Relaxed structures from a DFT study of Pd on Si's site at the Frank partial of interstitial type in Si (Fd-3m)

They can include metastable forms and reference structures, such as a clean host or a free molecule. Learned potentials proposed many of the starting structures, and made any amorphous part.

The defect in the dipole's cell (PdSi623, charge +2), relaxed in r2SCAN:
624
Lattice="20.0514 -20.3168 -0.0005 20.2121 20.3168 -0.0013 0 0 15.3992" pbc="T T T"
Si 23.078 -12.943 -0.001
Si 25.361 -12.389 0.026
Si 18.65 -9.753 0.025
Si 14.12 -9.164 0.014
Si 20.898 -9.007 0.042
Si 14.136 -6.771 0.049
Si 30.062 3.975 0.003
Si 30.045 6.457 0.021
Si 25.572 6.776 0.043
Si 18.8 9.018 0.038
Si 25.586 9.17 0.005
Si 21.049 9.766 0.018
Si 14.331 12.4 0.017
Si 25.373 -10.044 0.059
Si 27.661 -9.517 0.098
Si 27.653 -7.133 0.108
Si 20.921 -6.656 0.079
Si 29.92 -6.552 0.114
Si 23.199 -5.971 0.094
Si 16.37 -5.896 0.07
Si 29.936 -4.152 0.141
Si 23.242 -3.597 0.129
Si 16.383 -3.516 0.118
Si 25.525 -2.892 0.145
Si 11.799 -2.816 0.124
Si 18.662 -2.736 0.125
Si 21.044 2.749 0.123
Si 27.915 2.78 0.111
Si 23.326 3.525 0.111
Si 16.455 3.603 0.137
Si 23.336 5.906 0.065
Si 16.498 5.978 0.097
Si 9.775 6.56 0.131
Si 18.777 6.667 0.076
Si 12.043 7.14 0.116
Si 12.036 9.525 0.096
Si 14.324 10.054 0.056
Si 25.505 -0.475 0.24
Si 18.714 -0.365 0.186
Si 20.992 0.377 0.181
Si 14.167 2.894 0.167
Si 9.759 4.16 0.18
Si 27.772 0.285 0.333
Si 14.175 0.473 0.278
Si 11.913 -0.297 0.427
Pd 31.081 1.53 1.238
Si 8.292 -1.345 1.473
Si 6.004 -1.138 1.602
Si 35.761 -1.89 1.744
Si 33.633 -1.025 1.65
Si 5.947 1.126 1.67
Si 33.362 1.266 1.703
Si 3.836 1.96 1.745
Si 37.786 1.986 1.737
Si 22.074 18.347 1.737
Si 19.724 -19.142 1.756
Si 17.563 -15.988 1.848
Si 6.381 -4.775 1.843
Si 8.499 -3.641 1.843
Si 22.125 16.005 1.837
Si 19.925 19.164 1.753
Si 24.117 -16.056 1.879
Si 19.759 -15.196 1.865
Si 13.12 -13.13 1.899
Si 19.757 -12.863 1.906
Si 15.298 -12.191 1.906
Si 21.994 -12.135 1.926
Si 15.291 -9.843 1.938
Si 10.813 -9.577 1.9
Si 10.859 -7.195 1.894
Si 33.314 -4.729 1.893
Si 35.601 -4.207 1.867
Si 6.364 4.741 1.907
Si 33.4 4.882 1.877
Si 28.852 7.186 1.899
Si 22.198 9.026 1.945
Si 28.9 9.575 1.893
Si 24.426 9.881 1.925
Si 17.702 12.154 1.917
Si 24.431 12.239 1.888
Si 19.938 12.882 1.896
Si 26.614 13.214 1.869
Si 13.251 13.259 1.943
Si 19.927 15.214 1.853
Si 26.442 -13.247 1.95
Si 28.739 -10.437 2.027
Si 22.016 -9.797 1.964
Si 24.295 -9.169 1.985
Si 17.515 -8.999 1.954
Si 30.995 -7.488 2.026
Si 24.319 -6.802 2.015
Si 17.526 -6.641 1.992
Si 26.605 -6.177 2.034
Si 12.979 -6.031 1.976
Si 19.787 -5.872 2.007
Si 12.968 -3.594 2.039
Si 19.817 -3.51 2.045
Si 24.485 2.742 2.041
Si 19.889 3.527 2.043
Si 26.752 3.592 2.023
Si 31.367 3.72 1.995
Si 19.92 5.891 2.004
Si 26.73 6.03 1.969
Si 13.109 6.206 2.045
Si 22.183 6.664 1.985
Si 15.391 6.824 2.019
Si 8.698 7.497 2.041
Si 15.41 9.188 1.982
Si 17.686 9.817 1.959
Si 10.958 10.445 2.024
Si 26.653 -3.759 2.059
Si 28.944 -3.095 2.091
Si 22.105 -2.784 2.058
Si 15.228 -2.735 2.05
Si 22.136 -0.409 2.113
Si 17.573 0.422 2.119
Si 17.599 2.798 2.064
Si 10.792 3.154 2.139
Si 13.073 3.799 2.082
Si 15.305 -0.339 2.175
Si 24.406 0.346 2.152
Si 28.908 -0.613 2.3
Si 10.874 0.715 2.426
Si 30.966 0.237 3.215
Si 8.82 -0.074 3.337
Si 5.025 -1.93 3.549
Si 34.611 1.963 3.542
Si 32.497 -1.555 3.598
Si 36.769 1.184 3.643
Si 7.149 1.593 3.589
Si 20.744 -18.337 3.684
Si 2.868 -1.158 3.651
Si 36.819 -1.13 3.655
Si 2.832 1.158 3.67
Si 18.907 18.354 3.677
Si 20.832 -15.995 3.785
Si 23.051 -15.257 3.807
Si 16.498 -15.211 3.791
Si 16.447 -12.889 3.827
Si 23.08 -12.941 3.848
Si 18.657 -12.086 3.838
Si 11.959 -10.213 3.834
Si 9.708 -6.544 3.808
Si 5.178 -4.221 3.758
Si 9.726 -4.152 3.792
Si 32.24 -3.857 3.812
Si 7.442 3.881 3.828
Si 29.997 4.202 3.834
Si 34.55 4.253 3.795
Si 29.994 6.586 3.83
Si 32.13 7.744 3.82
Si 27.748 10.236 3.819
Si 21.05 12.108 3.825
Si 27.789 12.605 3.798
Si 23.264 12.915 3.809
Si 16.612 12.965 3.834
Si 23.22 15.238 3.767
Si 16.629 15.284 3.785
Si 18.853 16.012 3.772
Si 25.362 -12.386 3.875
Si 25.375 -10.04 3.908
Si 18.658 -9.745 3.876
Si 27.663 -9.513 3.947
Si 14.123 -9.152 3.865
Si 20.906 -8.999 3.893
Si 14.137 -6.763 3.9
Si 20.929 -6.648 3.928
Si 23.21 -5.961 3.944
Si 16.372 -5.891 3.921
Si 23.335 5.907 3.913
Si 16.498 5.978 3.947
Si 18.777 6.667 3.925
Si 25.571 6.779 3.889
Si 18.8 9.018 3.886
Si 25.586 9.172 3.852
Si 12.036 9.525 3.946
Si 21.049 9.766 3.866
Si 14.324 10.052 3.905
Si 14.333 12.398 3.866
Si 27.655 -7.127 3.957
Si 29.92 -6.543 3.961
Si 29.928 -4.138 3.995
Si 23.255 -3.585 3.976
Si 16.383 -3.513 3.969
Si 25.546 -2.879 3.995
Si 11.798 -2.815 3.973
Si 18.662 -2.734 3.974
Si 18.715 -0.363 4.035
Si 20.992 0.378 4.029
Si 21.044 2.75 3.97
Si 27.93 2.837 3.961
Si 14.167 2.894 4.016
Si 23.325 3.527 3.957
Si 16.455 3.603 3.986
Si 9.758 4.16 4.03
Si 9.775 6.56 3.981
Si 12.043 7.14 3.966
Si 25.566 -0.461 4.09
Si 14.174 0.474 4.127
Si 27.846 0.316 4.209
Si 11.911 -0.297 4.277
Si 8.291 -1.344 5.324
Si 31.438 1.413 5.283
Si 6.003 -1.139 5.452
Si 33.735 -1.087 5.508
Si 5.945 1.125 5.521
Si 33.711 1.179 5.484
Si 19.725 -19.142 5.604
Si 35.836 -1.943 5.587
Si 3.835 1.96 5.595
Si 37.789 1.988 5.582
Si 22.072 18.347 5.584
Si 19.921 19.162 5.599
Si 24.117 -16.056 5.729
Si 17.576 -15.987 5.707
Si 19.769 -15.197 5.72
Si 13.095 -13.18 5.739
Si 10.857 -7.186 5.748
Si 6.382 -4.775 5.692
Si 33.326 -4.723 5.736
Si 35.626 -4.245 5.716
Si 8.499 -3.64 5.693
Si 31.22 3.688 5.729
Si 33.33 4.815 5.713
Si 24.432 12.239 5.738
Si 19.94 12.88 5.746
Si 26.615 13.214 5.719
Si 19.929 15.212 5.701
Si 22.126 16.005 5.686
Si 26.442 -13.247 5.8
Si 19.761 -12.864 5.759
Si 15.277 -12.213 5.752
Si 21.995 -12.137 5.777
Si 15.281 -9.859 5.786
Si 22.014 -9.801 5.815
Si 10.81 -9.563 5.756
Si 24.29 -9.176 5.836
Si 17.509 -9.007 5.803
Si 17.524 -6.646 5.841
Si 12.979 -6.026 5.828
Si 6.364 4.741 5.757
Si 26.726 6.048 5.821
Si 22.183 6.664 5.834
Si 28.84 7.224 5.76
Si 22.198 9.026 5.794
Si 15.411 9.188 5.832
Si 28.891 9.602 5.754
Si 17.687 9.819 5.807
Si 24.427 9.881 5.774
Si 17.703 12.156 5.763
Si 13.253 13.263 5.786
Si 28.74 -10.435 5.875
Si 30.997 -7.483 5.874
Si 24.31 -6.812 5.866
Si 26.591 -6.196 5.886
Si 19.787 -5.874 5.856
Si 26.626 -3.789 5.915
Si 12.967 -3.591 5.89
Si 19.819 -3.511 5.893
Si 22.109 -2.783 5.904
Si 15.227 -2.733 5.9
Si 24.484 2.749 5.887
Si 17.599 2.798 5.913
Si 19.889 3.528 5.891
Si 26.744 3.612 5.873
Si 13.072 3.798 5.932
Si 19.92 5.891 5.853
Si 13.109 6.206 5.894
Si 15.391 6.824 5.868
Si 8.698 7.498 5.89
Si 10.958 10.449 5.872
Si 28.904 -3.142 5.959
Si 22.145 -0.407 5.953
Si 15.304 -0.339 6.024
Si 17.572 0.423 5.967
Si 24.421 0.353 5.99
Si 10.791 3.153 5.989
Si 28.828 -0.704 6.223
Si 10.871 0.715 6.277
Si 30.877 0.094 7.111
Si 8.815 -0.074 7.189
Si 5.026 -1.934 7.4
Si 32.537 -1.575 7.425
Si 7.142 1.593 7.442
Si 34.668 1.957 7.436
Si 20.744 -18.34 7.537
Si 2.869 -1.16 7.5
Si 36.833 -1.138 7.513
Si 2.831 1.156 7.522
Si 36.813 1.178 7.514
Si 18.919 18.351 7.533
Si 20.836 -15.998 7.639
Si 16.478 -15.216 7.633
Si 5.181 -4.226 7.61
Si 9.724 -4.149 7.645
Si 34.523 4.248 7.628
Si 23.223 15.236 7.617
Si 16.64 15.269 7.644
Si 18.859 16.008 7.624
Si 23.054 -15.259 7.66
Si 16.438 -12.895 7.673
Si 23.081 -12.943 7.7
Si 25.362 -12.389 7.726
Si 18.65 -12.09 7.686
Si 11.959 -10.223 7.68
Si 18.653 -9.75 7.725
Si 14.12 -9.157 7.713
Si 20.901 -9.003 7.742
Si 14.136 -6.766 7.749
Si 9.706 -6.539 7.662
Si 32.251 -3.866 7.657
Si 7.441 3.88 7.678
Si 29.966 4.177 7.656
Si 29.992 6.566 7.67
Si 25.566 6.784 7.743
Si 32.125 7.731 7.663
Si 18.801 9.019 7.735
Si 25.582 9.177 7.706
Si 21.051 9.766 7.717
Si 27.74 10.249 7.679
Si 21.052 12.107 7.675
Si 14.333 12.4 7.713
Si 27.784 12.614 7.654
Si 23.266 12.914 7.66
Si 16.616 12.954 7.688
Si 25.374 -10.043 7.759
Si 27.662 -9.517 7.797
Si 27.654 -7.132 7.808
Si 20.924 -6.653 7.778
Si 29.922 -6.552 7.814
Si 23.203 -5.967 7.794
Si 16.37 -5.894 7.77
Si 23.245 -3.591 7.828
Si 16.383 -3.514 7.817
Si 25.531 -2.885 7.849
Si 11.797 -2.814 7.825
Si 18.662 -2.735 7.822
Si 21.043 2.75 7.819
Si 27.902 2.828 7.809
Si 23.323 3.528 7.807
Si 16.456 3.603 7.836
Si 23.333 5.909 7.764
Si 16.499 5.978 7.796
Si 9.774 6.559 7.83
Si 18.779 6.667 7.775
Si 12.043 7.139 7.815
Si 12.036 9.524 7.794
Si 14.324 10.053 7.753
Si 29.935 -4.152 7.85
Si 18.716 -0.364 7.88
Si 20.995 0.378 7.871
Si 14.167 2.894 7.866
Si 9.758 4.159 7.879
Si 25.525 -0.464 7.951
Si 14.174 0.474 7.977
Si 11.911 -0.297 8.127
Si 27.786 0.306 8.076
Si 31.387 1.362 9.114
Si 8.287 -1.345 9.176
Si 5.999 -1.139 9.304
Si 33.667 1.156 9.32
Si 35.836 -1.947 9.439
Si 33.728 -1.108 9.362
Si 5.936 1.125 9.376
Si 22.078 18.345 9.437
Si 19.739 -19.144 9.468
Si 8.498 -3.641 9.547
Si 3.822 1.956 9.454
Si 37.807 1.986 9.453
Si 31.197 3.649 9.546
Si 22.129 16.004 9.536
Si 19.93 19.16 9.454
Si 24.117 -16.06 9.582
Si 17.565 -15.989 9.551
Si 19.76 -15.199 9.567
Si 13.086 -13.199 9.582
Si 19.756 -12.867 9.607
Si 15.267 -12.224 9.6
Si 21.991 -12.141 9.627
Si 15.276 -9.868 9.635
Si 10.81 -9.573 9.603
Si 10.857 -7.193 9.597
Si 6.382 -4.779 9.55
Si 33.325 -4.731 9.587
Si 35.624 -4.249 9.565
Si 6.364 4.739 9.607
Si 33.309 4.792 9.554
Si 28.842 7.209 9.605
Si 22.199 9.026 9.648
Si 28.891 9.588 9.602
Si 24.428 9.881 9.631
Si 17.706 12.15 9.616
Si 24.431 12.239 9.592
Si 19.941 12.878 9.596
Si 26.617 13.208 9.581
Si 13.253 13.256 9.636
Si 19.934 15.21 9.553
Si 26.441 -13.25 9.65
Si 28.739 -10.44 9.725
Si 22.009 -9.805 9.664
Si 24.286 -9.181 9.685
Si 17.503 -9.013 9.652
Si 30.998 -7.495 9.724
Si 24.304 -6.819 9.715
Si 17.519 -6.652 9.691
Si 26.585 -6.204 9.735
Si 12.978 -6.03 9.677
Si 19.78 -5.879 9.705
Si 12.967 -3.594 9.739
Si 19.811 -3.516 9.743
Si 15.228 -2.735 9.749
Si 24.472 2.745 9.74
Si 19.89 3.528 9.742
Si 26.732 3.603 9.727
Si 19.921 5.892 9.705
Si 26.723 6.041 9.672
Si 13.109 6.206 9.744
Si 22.185 6.664 9.688
Si 15.392 6.823 9.717
Si 8.697 7.495 9.741
Si 15.412 9.187 9.68
Si 17.688 9.814 9.658
Si 10.958 10.441 9.722
Si 26.618 -3.799 9.764
Si 28.896 -3.156 9.805
Si 22.098 -2.788 9.755
Si 22.123 -0.411 9.806
Si 24.387 0.348 9.847
Si 17.573 0.422 9.814
Si 17.6 2.798 9.763
Si 10.792 3.153 9.838
Si 13.073 3.799 9.781
Si 15.305 -0.339 9.872
Si 28.808 -0.72 10.066
Si 10.874 0.715 10.127
Si 8.82 -0.074 11.036
Si 30.856 0.078 10.961
Si 5.021 -1.929 11.252
Si 32.524 -1.583 11.278
Si 7.148 1.593 11.287
Si 34.623 1.94 11.282
Si 20.724 -18.342 11.411
Si 2.863 -1.158 11.356
Si 36.833 -1.14 11.362
Si 2.816 1.156 11.386
Si 36.78 1.176 11.363
Si 18.919 18.351 11.383
Si 20.829 -15.999 11.487
Si 23.048 -15.261 11.508
Si 16.466 -15.225 11.479
Si 16.431 -12.903 11.52
Si 23.076 -12.946 11.549
Si 18.644 -12.096 11.535
Si 11.958 -10.232 11.528
Si 9.708 -6.548 11.513
Si 5.176 -4.219 11.462
Si 9.726 -4.154 11.494
Si 32.245 -3.874 11.507
Si 7.443 3.881 11.528
Si 29.97 4.149 11.495
Si 34.51 4.234 11.469
Si 29.998 6.541 11.515
Si 32.123 7.72 11.509
Si 27.757 10.217 11.543
Si 21.049 12.108 11.528
Si 27.793 12.592 11.513
Si 23.262 12.915 11.511
Si 16.616 12.953 11.537
Si 23.219 15.238 11.471
Si 16.641 15.268 11.492
Si 18.859 16.008 11.472
Si 25.359 -12.392 11.575
Si 25.37 -10.048 11.608
Si 18.648 -9.755 11.574
Si 27.659 -9.522 11.646
Si 14.117 -9.162 11.562
Si 20.896 -9.009 11.592
Si 14.135 -6.771 11.598
Si 20.918 -6.658 11.627
Si 23.197 -5.974 11.643
Si 16.369 -5.896 11.62
Si 23.338 5.907 11.618
Si 16.498 5.979 11.647
Si 18.778 6.668 11.627
Si 25.576 6.776 11.6
Si 18.799 9.019 11.589
Si 25.588 9.168 11.56
Si 12.037 9.523 11.645
Si 21.049 9.766 11.568
Si 14.325 10.049 11.602
Si 14.335 12.393 11.561
Si 27.649 -7.14 11.657
Si 29.919 -6.563 11.661
Si 29.928 -4.167 11.695
Si 23.236 -3.598 11.676
Si 16.382 -3.517 11.668
Si 25.52 -2.898 11.697
Si 11.799 -2.817 11.674
Si 18.66 -2.737 11.673
Si 18.709 -0.365 11.733
Si 20.983 0.377 11.725
Si 21.042 2.749 11.672
Si 27.898 2.81 11.656
Si 14.168 2.894 11.715
Si 23.322 3.526 11.662
Si 16.456 3.603 11.686
Si 9.759 4.159 11.73
Si 9.775 6.559 11.681
Si 12.043 7.138 11.665
Si 25.503 -0.476 11.794
Si 14.176 0.473 11.826
Si 27.757 0.282 11.913
Si 11.914 -0.298 11.976
Si 8.292 -1.345 13.023
Si 31.334 1.293 12.98
Si 6.004 -1.138 13.152
Si 33.725 -1.113 13.212
Si 5.949 1.126 13.221
Si 33.622 1.151 13.181
Si 19.684 -19.142 13.335
Si 35.834 -1.946 13.285
Si 3.839 1.959 13.298
Si 37.731 1.981 13.329
Si 22.066 18.349 13.292
Si 19.913 19.162 13.312
Si 24.117 -16.057 13.43
Si 17.555 -15.993 13.398
Si 19.753 -15.204 13.415
Si 13.083 -13.208 13.429
Si 15.265 -12.228 13.448
Si 10.859 -7.201 13.448
Si 6.382 -4.775 13.394
Si 33.33 -4.742 13.428
Si 35.625 -4.248 13.41
Si 8.499 -3.641 13.394
Si 31.208 3.594 13.377
Si 33.304 4.781 13.398
Si 24.43 12.238 13.44
Si 19.938 12.882 13.448
Si 26.613 13.214 13.422
Si 19.925 15.214 13.407
Si 22.122 16.007 13.389
Si 26.442 -13.248 13.5
Si 19.75 -12.872 13.456
Si 21.985 -12.146 13.476
Si 15.275 -9.871 13.484
Si 22.004 -9.811 13.514
Si 10.813 -9.584 13.455
Si 24.279 -9.19 13.535
Si 17.503 -9.015 13.502
Si 17.519 -6.653 13.541
Si 12.979 -6.033 13.527
Si 6.364 4.741 13.457
Si 26.736 6.024 13.529
Si 22.183 6.663 13.537
Si 28.883 7.139 13.487
Si 22.197 9.025 13.496
Si 15.41 9.189 13.532
Si 28.912 9.544 13.473
Si 17.686 9.82 13.511
Si 24.426 9.88 13.478
Si 17.701 12.157 13.471
Si 13.255 13.249 13.483
Si 28.739 -10.438 13.576
Si 30.998 -7.491 13.575
Si 24.294 -6.83 13.565
Si 26.571 -6.221 13.585
Si 19.781 -5.88 13.556
Si 26.596 -3.826 13.611
Si 12.967 -3.596 13.589
Si 19.812 -3.516 13.594
Si 28.865 -3.192 13.641
Si 22.099 -2.788 13.607
Si 15.227 -2.736 13.6
Si 24.478 2.739 13.592
Si 17.599 2.798 13.614
Si 19.889 3.527 13.594
Si 26.745 3.59 13.58
Si 13.073 3.798 13.632
Si 19.92 5.89 13.554
Si 13.109 6.206 13.594
Si 15.391 6.825 13.569
Si 8.697 7.496 13.591
Si 10.958 10.443 13.572
Si 22.119 -0.411 13.655
Si 15.305 -0.34 13.724
Si 24.383 0.344 13.697
Si 17.573 0.422 13.668
Si 10.793 3.153 13.688
Si 28.775 -0.778 13.864
Si 10.875 0.715 13.976
Si 30.778 -0.05 14.797
Si 8.821 -0.075 14.886
Si 5.026 -1.931 15.099
Si 32.503 -1.612 15.103
Si 7.151 1.594 15.138
Si 20.744 -18.339 15.238
Si 2.869 -1.158 15.202
Si 36.802 -1.134 15.222
Si 2.832 1.157 15.221
Si 34.492 1.946 15.186
Si 18.896 18.358 15.243
Si 20.83 -15.996 15.335
Si 16.47 -15.223 15.328
Si 5.178 -4.221 15.308
Si 9.726 -4.153 15.342
Si 32.258 -3.894 15.347
Si 36.682 1.179 15.251
Si 34.509 4.247 15.317
Si 27.788 12.604 15.35
Si 23.22 15.238 15.318
Si 18.848 16.014 15.327
Si 23.049 -15.258 15.357
Si 16.431 -12.899 15.37
Si 18.645 -12.094 15.385
Si 11.96 -10.239 15.38
Si 9.708 -6.545 15.359
Si 7.443 3.882 15.378
Si 32.136 7.706 15.367
Si 27.747 10.235 15.374
Si 21.049 12.108 15.376
Si 23.262 12.915 15.359
Si 16.61 12.967 15.394
Si 16.625 15.285 15.353
